When the (001) facet of Al2Ca3Si2 [Immm, orthorhombic] is calculated with r²SCAN, the work function Φ is 2.12 eV.